4H-SiC, Be dopant on a C site, 4H polytype, quasi-cubic (k) C site, charge +4, Be relaxed off the site, like an interstitial beside a vacancy, no free-carrier scattering, 1e20 defects/cm³, averaged over directions by HSE06 (partly with r2SCAN force constants) + T-matrix and Boltzmann transport (remark: the same calculation in r2SCAN missed its lab check on dopants that give free carriers; the defect's scattering is probably a little low; from a small supercell, whose images affect the defect strongly) -> lattice thermal conductivity at 200 K 351 W/(m K), lattice thermal conductivity at 400 K 142 W/(m K), lattice thermal conductivity at 600 K 96.6 W/(m K)
gas-phase dissociative ionization e⁻ + V(O)Me3 → VMe3 + O⁺ + 2 e⁻ by CCSD(T)//ωB97X-D3(BJ) (remark: not checked against measurements; some of this molecule's thresholds have a large triples correction) -> thermochemical threshold energy at 0 K 20.64 eV